Compound & Space group & System & Functional & Result \\
\hline
wadsleyite (Mg₂SiO₄) & Imma & P incorporated on the Si sublattice (P_Si) & r2SCAN with HSE06 band edges & transition level (+/-) above Ev 4.90 eV; transition level (+/-) below Ec 1.73 eV \\
2H-MoTe₂ & P6₃/mmc & vacant Te site (Va_Te) & DFT-HSE06 & acceptor level (0/-) above Ev 0.63 eV; acceptor level (0/-) below Ec 0.57 eV \\